Computed values

bare Ru(0001) as against amorphous SiO$_2$ with 4.1 × 10¹⁴ OH/cm², initial uptake of (benzene)(1,3-cyclohexadiene)ruthenium after the inhibitor (dimethylamino)trimethylsilane (100 Pa; a full layer wherever it stays), gas-phase precursor at a pressure of 10 Pa by transition-state theory on rev-vdW-DF2//r²SCAN+rVV10 (no better than guessing on published processes) (remark: this method missed its lab check on sticking probabilities; first steps on ideal surfaces, not a film's selectivity; one patch of a glass that a learned potential made; the limits are for a further step that takes 1 s or no time; the slab has a lower form; this approach missed its lab check on selectivity; uptake on Ru(0001) may be too high; uptake on SiO2 is rough) → lower limit of log10 r$_{uptake}$(Ru(0001)) − log10 r$_{uptake}$(SiO$_2$) at 150 °C 39.6, lower limit of log10 r$_{uptake}$(Ru(0001)) − log10 r$_{uptake}$(SiO$_2$) at 250 °C 32.1, upper limit of the log10 uptake-rate ratio Ru(0001)/SiO$_2$ at 150 °C 49.3, upper limit of the log10 uptake-rate ratio Ru(0001)/SiO$_2$ at 250 °C 42.6